Calculated properties

C18H18CoN4O6 (space group P-1) | r2SCAN+rVV10 | stiffness coefficient c$_{24}$: -2.7 GPa | stiffness coefficient c$_{25}$: -0.2 GPa | stiffness coefficient c$_{26}$: 16.7 GPa | stiffness coefficient c$_{34}$: -4.6 GPa | stiffness coefficient c$_{35}$: -3.9 GPa | stiffness coefficient c$_{36}$: -6.2 GPa
IrHfSc (space group Pnma) | r²SCAN | stiffness coefficient c$_{44}$: 40.6 GPa | stiffness coefficient c$_{55}$: 28.5 GPa | stiffness coefficient c$_{66}$: 44.3 GPa
La4Y5 (space group I4/mmm) | r²SCAN | stiffness coefficient c$_{11}$: 66.8 GPa | stiffness coefficient c$_{12}$: 1.4 GPa | stiffness coefficient c$_{13}$: 22.2 GPa | stiffness coefficient c$_{33}$: 49.7 GPa | stiffness coefficient c$_{44}$: 32.2 GPa | stiffness coefficient c$_{66}$: 10.4 GPa
C7H7N3O2S (space group P-1) | r2SCAN+rVV10 | stiffness coefficient c$_{11}$: 21.8 GPa | stiffness coefficient c$_{12}$: 17.8 GPa | stiffness coefficient c$_{13}$: 11.6 GPa | stiffness coefficient c$_{22}$: 24.2 GPa | stiffness coefficient c$_{23}$: 15.0 GPa | stiffness coefficient c$_{33}$: 27.5 GPa
Y3Pd2In4 (space group P-6) | r²SCAN | stiffness coefficient c$_{11}$: 136 GPa | stiffness coefficient c$_{12}$: 46.3 GPa | stiffness coefficient c$_{13}$: 75.2 GPa | stiffness coefficient c$_{33}$: 90.9 GPa | stiffness coefficient c$_{44}$: 64.1 GPa
C40 TiSi2 (space group P6222) | r²SCAN | stiffness coefficient c$_{11}$: 335 GPa | stiffness coefficient c$_{12}$: 52.0 GPa | stiffness coefficient c$_{13}$: 42.9 GPa | stiffness coefficient c$_{33}$: 419 GPa | stiffness coefficient c$_{44}$: 97.0 GPa
In$_4$Ni$_8$Ca$_3$ (space group P6$_3$mc) | r²SCAN | stiffness coefficient c$_{11}$: 148 GPa | stiffness coefficient c$_{12}$: 72.2 GPa | stiffness coefficient c$_{13}$: 55.1 GPa | stiffness coefficient c$_{33}$: 159 GPa | stiffness coefficient c$_{44}$: 31.8 GPa
W$_2$NaK$_3$O$_8$ (space group C2/c) | r²SCAN | stiffness coefficient c$_{11}$: 44.8 GPa | stiffness coefficient c$_{12}$: 26.0 GPa | stiffness coefficient c$_{13}$: 8.6 GPa | stiffness coefficient c$_{22}$: 57.6 GPa | stiffness coefficient c$_{23}$: 15.5 GPa | stiffness coefficient c$_{33}$: 80.6 GPa
ZnSr$_2$S$_3$ (space group Pnma) | r²SCAN | stiffness coefficient c$_{44}$: 30.0 GPa | stiffness coefficient c$_{55}$: 35.3 GPa | stiffness coefficient c$_{66}$: 38.6 GPa
RuZn3 (space group Pm-3m) | r²SCAN | stiffness coefficient c$_{11}$: 213 GPa | stiffness coefficient c$_{12}$: 133 GPa | stiffness coefficient c$_{44}$: 98.8 GPa
VLiRb$_2$S$_4$ (space group Fddd) | r2SCAN+rVV10 | stiffness coefficient c$_{44}$: 6.6 GPa | stiffness coefficient c$_{55}$: 7.1 GPa | stiffness coefficient c$_{66}$: 12.0 GPa
BiAgSbS$_4$ (space group Imma) | r2SCAN+rVV10 | stiffness coefficient c$_{44}$: 18.2 GPa | stiffness coefficient c$_{55}$: 18.7 GPa | stiffness coefficient c$_{66}$: 8.8 GPa
Rh$_4$RuV$_3$ (space group Amm2) | r²SCAN | stiffness coefficient c$_{11}$: 476 GPa | stiffness coefficient c$_{12}$: 147 GPa | stiffness coefficient c$_{13}$: 180 GPa | stiffness coefficient c$_{22}$: 468 GPa | stiffness coefficient c$_{23}$: 141 GPa | stiffness coefficient c$_{33}$: 425 GPa
Bi$_5$TiLa$_3$ (space group P6$_3$/mcm) | r2SCAN+rVV10 | stiffness coefficient c$_{11}$: 104 GPa | stiffness coefficient c$_{12}$: 44.9 GPa | stiffness coefficient c$_{13}$: 31.7 GPa | stiffness coefficient c$_{33}$: 114 GPa | stiffness coefficient c$_{44}$: 30.6 GPa
Zn$_3$Pt$_2$Sc$_2$ (space group C2/m) | r²SCAN | stiffness coefficient c$_{44}$: 67.1 GPa | stiffness coefficient c$_{55}$: 50.9 GPa | stiffness coefficient c$_{66}$: 31.4 GPa | stiffness coefficient c$_{15}$: -4.0 GPa | stiffness coefficient c$_{25}$: 4.5 GPa | stiffness coefficient c$_{35}$: 17.3 GPa
Sn$_2$NiLa$_5$ (space group Pbam) | r²SCAN | stiffness coefficient c$_{44}$: 36.8 GPa | stiffness coefficient c$_{55}$: 29.8 GPa | stiffness coefficient c$_{66}$: 18.7 GPa
SrAuScTe3 (space group P21/m) | r2SCAN+rVV10 | stiffness coefficient c$_{46}$: -1.8 GPa
Au$_3$SrBa (space group Cmcm) | r²SCAN | stiffness coefficient c$_{44}$: 18.8 GPa | stiffness coefficient c$_{55}$: 26.3 GPa | stiffness coefficient c$_{66}$: 16.8 GPa
IrNb$_{14}$Ta (space group Cmmm) | r²SCAN | stiffness coefficient c$_{44}$: 59.7 GPa | stiffness coefficient c$_{55}$: 26.7 GPa | stiffness coefficient c$_{66}$: 10.1 GPa
Cu$_2$Pd$_5$La$_2$ (space group P4/mmm) | r²SCAN | stiffness coefficient c$_{11}$: 158 GPa | stiffness coefficient c$_{12}$: 78.8 GPa | stiffness coefficient c$_{13}$: 103 GPa | stiffness coefficient c$_{33}$: 155 GPa | stiffness coefficient c$_{44}$: 19.0 GPa | stiffness coefficient c$_{66}$: 36.1 GPa
Ga$_4$Ti$_8$C$_3$N (space group P$\bar{3}$m1) | r²SCAN | stiffness coefficient c$_{11}$: 324 GPa | stiffness coefficient c$_{12}$: 74.5 GPa | stiffness coefficient c$_{13}$: 76.2 GPa | stiffness coefficient c$_{33}$: 296 GPa | stiffness coefficient c$_{44}$: 119 GPa | stiffness coefficient c$_{14}$: -1.2 GPa
IrCr$_5$ (space group P4/mmm) | r²SCAN | stiffness coefficient c$_{11}$: 263 GPa | stiffness coefficient c$_{12}$: 33.3 GPa | stiffness coefficient c$_{13}$: 68.8 GPa | stiffness coefficient c$_{33}$: 263 GPa | stiffness coefficient c$_{44}$: 121 GPa | stiffness coefficient c$_{66}$: 111 GPa
MnLiSb (space group P4/nmm) | r²SCAN | stiffness coefficient c$_{11}$: 78.6 GPa | stiffness coefficient c$_{12}$: 12.7 GPa | stiffness coefficient c$_{13}$: 23.6 GPa | stiffness coefficient c$_{33}$: 63.5 GPa | stiffness coefficient c$_{44}$: 27.8 GPa | stiffness coefficient c$_{66}$: 19.2 GPa
Li2ZrF6 (space group P21/c) | r²SCAN | stiffness coefficient c$_{46}$: 1.0 GPa
Co$_4$Y$_3$Ca$_9$O$_{24}$ (space group P1) | r2SCAN+U | stiffness coefficient c$_{44}$: 63.9 GPa | stiffness coefficient c$_{55}$: 63.1 GPa | stiffness coefficient c$_{66}$: 65.1 GPa | stiffness coefficient c$_{14}$: -22.4 GPa | stiffness coefficient c$_{15}$: -6.4 GPa | stiffness coefficient c$_{16}$: -0.9 GPa
C$_8$H$_{14}$N$_4$OS (space group P$\bar{1}$) | r2SCAN+rVV10 | stiffness coefficient c$_{44}$: 6.4 GPa | stiffness coefficient c$_{55}$: 8.7 GPa | stiffness coefficient c$_{66}$: 7.4 GPa | stiffness coefficient c$_{14}$: -0.1 GPa | stiffness coefficient c$_{15}$: -2.4 GPa | stiffness coefficient c$_{16}$: -2.8 GPa
Cu2AuAl (space group Pmmn) | r²SCAN | stiffness coefficient c$_{11}$: 249 GPa | stiffness coefficient c$_{12}$: 104 GPa | stiffness coefficient c$_{13}$: 115 GPa | stiffness coefficient c$_{22}$: 236 GPa | stiffness coefficient c$_{23}$: 119 GPa | stiffness coefficient c$_{33}$: 220 GPa
TiSrSiO$_5$ (space group C2/c) | r²SCAN | stiffness coefficient c$_{11}$: 231 GPa | stiffness coefficient c$_{12}$: 74.8 GPa | stiffness coefficient c$_{13}$: 71.1 GPa | stiffness coefficient c$_{22}$: 326 GPa | stiffness coefficient c$_{23}$: 91.1 GPa | stiffness coefficient c$_{33}$: 259 GPa
SnAgCa$_2$ (space group Fm$\bar{3}$m) | r²SCAN (remark: elastically unstable) | stiffness coefficient c$_{11}$: 38.4 GPa | stiffness coefficient c$_{12}$: 46.7 GPa | stiffness coefficient c$_{44}$: 35.4 GPa
MoTa$_5$ (space group C2/m) | r²SCAN | stiffness coefficient c$_{46}$: -3.7 GPa
Mo$_4$W$_3$V$_4$ (space group C2/m) | r²SCAN | stiffness coefficient c$_{44}$: 114 GPa | stiffness coefficient c$_{55}$: 120 GPa | stiffness coefficient c$_{66}$: 104 GPa | stiffness coefficient c$_{15}$: 23.2 GPa | stiffness coefficient c$_{25}$: -29.2 GPa | stiffness coefficient c$_{35}$: 5.8 GPa
Ti$_3$TeCl$_7$ (space group P3m1) | r2SCAN+U+rVV10 | stiffness coefficient c$_{11}$: 54.3 GPa | stiffness coefficient c$_{12}$: 11.0 GPa | stiffness coefficient c$_{13}$: 3.7 GPa | stiffness coefficient c$_{33}$: 18.3 GPa | stiffness coefficient c$_{44}$: 3.2 GPa | stiffness coefficient c$_{14}$: -0.6 GPa